DFT results

Within HSE06, LaAsO₄ (I4₁/amd, tetragonal) (under biaxial strain of -2% in the (001) plane) is found to have a strain normal to the (001) plane of 1.321 %. Within MACE-MPA-0 (machine-learned potential), Mn₄Hg₂SeTe₅ (Cm, monoclinic) is found to have a lowest optical phonon at the zone centre (negative if imaginary) of 23.12 cm⁻¹.